{"formula": "Ta₅₄Si₃₆N₁₀ (amorphous)", "case": "from a melt-quench simulation", "xc": "r2SCAN on PBEsol geometries", "remark": "a learned potential made the glass", "approximate Ta contribution to the projected density of states at the Fermi level [%]": 91, "approximate Si contribution to the projected density of states at the Fermi level [%]": 6, "approximate N contribution to the projected density of states at the Fermi level [%]": 2}